{"compound": "MoO2Cl2 adsorbed on fluorinated monoclinic HfO2(001) with 7.6 bridging F per nm²", "system": "intact molecule, surface coverage 0.95 nm^-2", "method": "r2SCAN+rVV10", "remark": "partly dissociated, with a bond stretched by over 18%; one of several forms of this termination; the surface is metastable, as it has a lower form", "shortest Cl_ads–Hf_surf bond distance [angstrom]": 2.58, "shortest O_ads–Hf_surf bond distance [angstrom]": 2.21, "shortest Mo_ads–O_surf bond distance [angstrom]": 1.94, "largest Δr(Mo–Cl) upon adsorption [angstrom]": 0.405, "largest Δr(Mo–O) upon adsorption [angstrom]": 0.082}